Calculated properties

With BEEF-vdW on rev-vdW-DF2 geometries, we obtain for an ordered monolayer of the alkyne C6H10 (R-C≡CH → RCC* + ½ H2, R = butyl) on bare (0001)-oriented cobalt surface (remark: not checked against measurements; a small difference, which magnifies errors) a reaction energy per added molecule (on going from 3.81 to 4.76 per nm², negative if favourable) of -1.6 eV and a reaction energy per added molecule (on going from 4.76 to 5.44 per nm², negative if favourable) of -0.2 eV.

Calculations on an inhibitor layer of butanethiol (bound by BuSH + OH* → C4H9S* + H2O) on amorphous SiO$_{2}$ film surface with an areal OH density of 4.1/nm² (1.45 nm² periodic slab model) with HSE06-D3(BJ)//r2SCAN+rVV10 (remark: r2SCAN+rVV10 missed its lab check on layers' densities and losses; one patch of a glass that a learned potential made; the slab has a lower form; this layer may not form) yield a reaction energy per added molecule (from 0 to 0.7 per nm²) of 0.06 eV, a reaction energy per added molecule (from 0.7 to 1.4 per nm²) of 0.20 eV, a reaction energy per added molecule (from 1.4 to 2.1 per nm²) of 0.10 eV and a reaction energy per added molecule (from 2.1 to 2.8 per nm²) of 0.09 eV.

With rev-vdW-DF2, we obtain for an ordered monolayer of the thiol C6HF5S (R-SH → RS* + H*, R = pentafluorophenyl, H* on a surface anion) on bare monoclinic HfO2(-111) (remark: not checked against measurements; a small difference, which magnifies errors) a reaction energy per added molecule (on going from 2.29 to 3.44 per nm², negative if favourable) of -0.6 eV.

Calculations on an inhibitor layer of (diethylamino)trimethylsilane (bound by SiMe3(NEt2) → SiC7H18N* + ½ H2) on Ru (0001), bare (1.57 nm² periodic slab model) with RPBE//r2SCAN+rVV10 (remark: r2SCAN+rVV10 missed its lab check on layers' densities and losses; its electronic state is in doubt) yield a reaction energy per added molecule (from 1.9 to 2.5 per nm²) of 2.92 eV.

With rev-vdW-DF2//r2SCAN+rVV10, we obtain for an inhibitor layer of butylamine (bound by BuNH2 → C4H10N* + ½ H2) on Cu (111), bare (1.48 nm² periodic slab model) (remark: r2SCAN+rVV10 missed its lab check on layers' densities and losses; the full layer is unfavourable at 200 °C and 100 Pa) a reaction energy per added molecule (from 5.4 to 6.1 per nm²) of 0.05 eV and a reaction energy per added molecule (from 6.1 to 6.7 per nm²) of 2.65 eV.

With rev-vdW-DF2//r2SCAN+rVV10, we obtain for an inhibitor layer of CF3COOH (bound by CF3COOH → C2OF3* + O* + ½ H2) on Mo (110), bare (1.54 nm² periodic slab model) (remark: r2SCAN+rVV10 missed its lab check on layers' densities and losses; the first product reacted further) a reaction energy per added molecule (from 3.9 to 4.6 per nm²) of -1.07 eV.

With optB88-vdW on rev-vdW-DF2 geometries, we obtain for an ordered monolayer of the thiol C8H18S (R-SH → RS* + H*, R = octyl, H* on a surface anion) on clean alpha-Al$_{2}$O$_{3}$ (0001) (remark: not checked against measurements; a small difference, which magnifies errors) a reaction energy per added molecule (on going from 2.56 to 3.41 per nm², negative if favourable) of -2.0 eV and a reaction energy per added molecule (on going from 3.41 to 5.11 per nm², negative if favourable) of -2.4 eV.

Calculations on an inhibitor layer of butanoic acid (bound by nPrCOOH → C4H7O* + O* + ½ H2) on W (110), bare (1.48 nm² periodic slab model) with rev-vdW-DF2//r2SCAN+rVV10 (remark: r2SCAN+rVV10 missed its lab check on layers' densities and losses; the first product reacted further) yield a reaction energy per added molecule (from 4 to 4.7 per nm²) of -1.61 eV.

With rev-vdW-DF2//r2SCAN+rVV10, we obtain for an inhibitor layer of HCOOH (bound by HCOOH → CHO2* + ½ H2) on bare TiN(100) (1.78 nm² cell) (remark: r2SCAN+rVV10 missed its lab check on layers' densities and losses; its electronic state is in doubt) a reaction energy per added molecule (from 0 to 0.6 per nm²) of -2.24 eV, a reaction energy per added molecule (from 0.6 to 1.1 per nm²) of -2.23 eV, a reaction energy per added molecule (from 1.1 to 1.7 per nm²) of -2.23 eV, a reaction energy per added molecule (from 1.7 to 2.2 per nm²) of -2.20 eV, a reaction energy per added molecule (from 2.2 to 3.4 per nm²) of -2.20 eV and a reaction energy per added molecule (from 3.4 to 3.9 per nm²) of -2.17 eV.

With r2SCAN+rVV10 on rev-vdW-DF2 geometries, we obtain for an ordered monolayer of the thiol C12H26S (R-SH → RS* + H*, R = dodecyl, H* on a surface anion) on clean anatase TiO$_{2}$(101) surface (remark: not checked against measurements; a small difference, which magnifies errors; at one density or more, protons moved, so the layer isn't quite the equation's product) a reaction energy per added molecule (on going from 2.58 to 3.45 per nm², negative if favourable) of -1.5 eV and a reaction energy per added molecule (on going from 3.45 to 5.17 per nm², negative if favourable) of -1.9 eV.

With optB88-vdW//r2SCAN+rVV10, we obtain for an inhibitor layer of butylphosphonic acid (bound by BuPO3H2 + OH* → PC4H10O3* + H2O) on model native oxide of W: a-WO$_{3}$, 4.1 OH nm⁻² (1.46 nm² periodic slab model) (remark: r2SCAN+rVV10 missed its lab check on layers' densities and losses; one more molecule would fit; one patch of a glass that a learned potential made) a reaction energy per added molecule (from 0.7 to 1.4 per nm²) of -1.24 eV and a reaction energy per added molecule (from 1.4 to 2 per nm²) of -0.69 eV.

With rev-vdW-DF2, we obtain for an ordered monolayer of the phosphonic acid C11H25O4P (R-PO(OH)2 → RPO3H* + H*, R = 11-hydroxyundecyl, H* on a surface anion) on unmodified Cu$_{2}$O (111) surface (remark: not checked against measurements; a non-stoichiometric surface may be more stable; a small difference, which magnifies errors; at one density or more, not every molecule is bonded to the surface; at one density or more, protons moved, so the layer isn't quite the equation's product; at one density or more, includes a rearrangement of the surface) a reaction energy per added molecule (on going from 3.23 to 4.84 per nm², negative if favourable) of -2.7 eV.

With rev-vdW-DF2, we obtain for an ordered monolayer of the thiol C6H5F9S (R-SH → RS* + ½ H2, R = 1H,1H,2H,2H-perfluorohexyl) on bare (111)-oriented silver surface (remark: not checked against measurements; without the metal adatoms that real thiolates bind; a small difference, which magnifies errors) a reaction energy per added molecule (on going from 2.32 to 2.78 per nm², negative if favourable) of -1.0 eV and a reaction energy per added molecule (on going from 2.78 to 3.47 per nm², negative if favourable) of -1.1 eV.

With BEEF-vdW on rev-vdW-DF2 geometries, we obtain for an ordered monolayer of the thiol C10H5F17S (R-SH → RS* + ½ H2, R = 1H,1H,2H,2H-perfluorodecyl) on bare (110)-oriented tantalum surface (remark: not checked against measurements; a small difference, which magnifies errors) a reaction energy per added molecule (on going from 2.61 to 3.26 per nm², negative if favourable) of -4.5 eV and a reaction energy per added molecule (on going from 3.26 to 3.72 per nm², negative if favourable) of -2.4 eV.